First-principles data

compound & space group & case & method & result \\
\hline
CuZnAl & P21/m & - & DFT-r2SCAN & ρλ figure of merit along the worst transport axis 34.9 ×10⁻¹⁶ Ω m² \\
cubic intermetallic HfCo₄Al & F4̄3m & - & DFT-r2SCAN & volume-normalized absorption cross section of a small nanosphere in water (400–700 nm) 13 μm²/μm³; volume-normalized absorption cross section of a small nanosphere in water (700–1350 nm) 4.5 μm²/μm³ \\
elpasolite cesium silver indium chloride & - & - & r2SCAN+rVV10 & linear pressure coefficient of Eg -36.5 meV/GPa; calculated ∂Eg/∂(ln V) 1.25 eV; calculated rate of change of the minimum vertical gap with the natural logarithm of volume 1.25 eV; bulk modulus 34.2 GPa \\
FeCoIr2 & I-4m2 & 193Ir Mössbauer spectrum & DFT-r2SCAN & mean IS (vs. metallic Ir) 0.68 mm/s \\
C2H10Cl2N2 & P21/c & - & r2SCAN+rVV10 & formation energy from the elements -0.5 eV/atom \\
orthorhombic intermetallic BaRhIn & Pnma & - & DFT-r2SCAN & volume 26 Å^3/atom \\
orthorhombic K₅Li₂EuF₁₀ (potassium lithium europium fluoride) & Pnma & - & DFT-HSE06 & calculated bandgap energy 5.1 eV \\
CsUCl5 & C2/c & - & DFT-HSE06 & calculated bandgap energy 3.4 eV \\